OsAl (Pm-3m), (110) surface, 8.5 Å film | EV93 | work function: 4.38 eV
BaMgCu2 (P63/mmc), (10-10) surface, 7.8 Å film | DFT (PBEsol) | work function: 3.07 eV
TiPt2Zn2 (C2/m), (001) surface, 8.8 Å film | BEEF-vdW | work function: 4.79 eV
B2Fe2La3N3(100) slab (I4/mmm), 7.3 Å thick layer | hybrid DFT (HSE06) | work function: 2.50 eV
CrN(100) slab (I4/m), 11.2 Å thick layer | SOGGA | work function: 4.41 eV
Cu7Pd2(11-20) slab (P-31m), 9.0 Å thick layer | r²SCAN+SOC | work function: 4.66 eV
Ca2Pd6Si(0001) slab (R-3m), 15.1 Å thick layer | DFT (r2SCAN) | work function: 4.52 eV
Al2GaLaPd, (100) film, approximately 9 Å in thickness, {100}-oriented in the parent tetragonal frame, thallium in place of the outermost aluminum | BEEF-vdW | work function: 4.17 eV
Mg3La3PdIn2, (10-10) film, about 13 Å thick (on the ordered crystal's own axes), with Ga for the outermost In | DFT (PBEsol) | work function: 2.90 eV
Ca3Au4Ge2 (C2/m), (001) surface, 15.9 Å film | r²SCAN+SOC | work function: 3.65 eV
La2Zn3Al6 (P-62m), (10-10) surface, 13.4 Å film | hybrid DFT (HSE06) | work function: 3.69 eV
NbW2(100) slab (Cmmm), 4.8 Å thick layer | hybrid DFT (HSE06) | work function: 3.90 eV
CaSr3Zn2, (110) film, approx. thickness 8 Å, Ba instead of the outermost Ca | DFT (r2SCAN) | work function: 2.63 eV
NbNi2Si2(100) slab (I4/mmm), 5.4 Å thick layer | HISS | work function: 4.86 eV
FeGeY(100) slab (I4/mmm), 8.0 Å thick layer | hybrid DFT (HSE06) (remark: doubtful) | work function: 3.73 eV
Cu2GaPt5(100) slab (Pbam), 5.4 Å thick layer | r²SCAN+SOC | work function: 5.06 eV
TiZn6(0001) slab (R-3m), 6.9 Å thick layer | r²SCAN+rVV10 | work function: 4.10 eV
GaMgPd2Sr(100) slab (I-4m2), 6.3 Å thick layer | r²SCAN+SOC | work function: 3.59 eV
Ag3Au4La2, (001) film, thickness t ≈ 7 Å (ordered-cell indices), Cu substitution at the outermost Au sites | hybrid DFT (HSE06) | work function: 3.33 eV
AuCu2In4, (100) film, thickness t ≈ 11 Å (ordered-cell indices), Ag substitution at the outermost In sites | hybrid DFT (HSE06) | work function: 3.98 eV
BiGaGe2, (110) film, approx. thickness 8 Å, Sb instead of the outermost Bi | hybrid DFT (HSE06) (remark: doubtful: this k-mesh is coarse for a metal) | work function: 4.49 eV
Al2NbRh(110) slab (P4/mmm), 10.4 Å thick layer | r²SCAN+D3(BJ)-ATM | work function: 4.44 eV
AlLaZn(110) slab (C2/m), 7.9 Å thick layer | hybrid DFT (HSE06) | work function: 3.15 eV
Ir2Lu5(001) slab (C2/c), 10.4 Å thick layer | hybrid DFT (HSE06) | work function: 3.25 eV